[HSE12] Cu2Ti (P6_3/mmc, hexagonal), (10-10) facet, 8.3 Å thick (remark: doubtful: it includes the strain energy of another functional's geometry): γ_surf = 1.64 J/m2
[rigid-ion Morse (force field)] SrBaO2 (P-6m2, hexagonal), (11-20) facet, 5.5 Å thick: γ_surf = 1.00 J/m2
[r²SCAN+rVV10] GaIrV (P-62m, hexagonal), (10-10) facet, 18.6 Å thick (remark: doubtful: the cells may be in different spin or electronic states, so their differences needn't come from the stated change): γ_surf = 2.85 J/m2
[HSE06] BeK2Rb2As2 (R-3m, rhombohedral), (11-20) facet, 14.2 Å thick: γ_surf = 0.30 J/m2
[PBEsol] CaGe3 (I4/mmm), (100) surface, 7.6 Å film: γ_surf = 0.59 J/m2
[PET-OMat-S (machine-learned potential)] AgCaSr (I4mm, tetragonal), (100) facet, 9.5 Å thick: γ_surf = 0.50 J/m2
[PET-OMat-S (machine-learned potential)] VLa2MgO6 (R-3, rhombohedral), (11-20) facet, 11.1 Å thick: γ_surf = 0.91 J/m2
[HSE06] Mo6W3V2Nb (Cmmm, orthorhombic), (010) facet, 9.4 Å thick (remark: doubtful: it includes the strain energy of another functional's geometry): γ_surf = 3.88 J/m2